DFT results

At the rev-vdW-DF2//r2SCAN+rVV10 level, the reaction O-H* + Hf(NMe2)4 → O-Hf(NMe2)3* + HNMe2 (Hf(NMe2)4 = tetrakis(dimethylamido)hafnium) at a full inhibitor layer of acetic acid (bound by AcOH + OH* → C2H3O2* + H2O; 3.4 per nm²), less one molecule per cell, on amorphous SiO<sub>2</sub> film surface with an areal OH density of 4.1/nm² (1.45 nm² cell) (remark: not checked against measurements; one patch of a glass that a learned potential made; the slab has a lower form) shows an adsorbed-product state energy with respect to the isolated reactants of -2.10 eV and a net reaction energy with reactants and products at infinite separation of -1.24 eV.
At the PBEsol ΔSCF on r2SCAN+rVV10 geometries level, an N atom (bonded to 2 C and Hf, and to In of the surface) of intact adsorbed Hf(NMe2)4 on clean amorphous InGaZnO<sub>4</sub> (coverage 0.86 per nm²) (remark: its lab check passed, but had no case like this; one small patch, and a learned potential made the glass; partly dissociated, with a bond stretched by over 18%) shows a N 1s BE (vs. E<sub>vac</sub> of the adsorbate-free surface, one-point calibration to experiment) of 404.00 eV.